MgZn7Se8 (F-43m), interstitial As, an ordered alloy / r²SCAN / Bader charge of the As atom (defect charge +1) 0.13 e / Bader charge of the As atom (defect charge 0) -0.28 e / Bader charge of the As atom (defect charge -1) -0.47 e